DFT results

Crystal; System; Theory; d_avg(Be–O) [Å]; Minimum intermolecular O–N distance [Å]; min. intermol. O-O dist. [Å]; min. intermol. N-N dist. [Å]; Minimum intermolecular O–Be distance [Å]
solid Be4(NO3)6O; molecular crystal, space group P3, 3 formula units per primitive cell; rev-vdW-DF2; 1.639; 2.94; 2.87; 3.60; 3.17